Simulation summary

- amorphous Al<sub>2</sub>O<sub>3</sub> with 7.2 F atoms/nm², surface Al atom (bonded to 4 O, and to Cl of the adsorbate; 3.1 Å below the adsorbate-free surface's top heavy atom) beside reacted HfCl4 (split into Cl3Hf (on F and O) and Cl (on Al)), adsorbed at an areal density of 0.90/nm²: r2SCAN+rVV10 (remark: one small patch, and a learned potential made the glass; the surface is metastable, as it has a lower form; other products may be lower) minimum Al–O bond length 1.79 Å, largest bonded Al–O distance 1.86 Å, bond length between surface Al and adsorbate Cl 2.46 Å